Calculated properties

compound; symmetry; system; functional; theoretical minimum vertical band gap [eV]; expt.
AlInN₂; P3m1; -; GW (G0W0@PBE); 1.913; Al0.5In0.5N (alloy, wurtzite, P63mc): optical gap = 2.56 eV (film, sputtered on sapphire, degenerate n-type 10^20-10^21 cm-3, Burstein-Moss shifted)
W3MoS5Se3; Pm; -; GW (G0W0@PBE); 1.720; -
BaSrZrTiO₆; Pmm2; -; HSEsol; 4.003; -
spinel magnesium indate; -; external pressure of 1.5 GPa; GLLB-SC; 4.339; -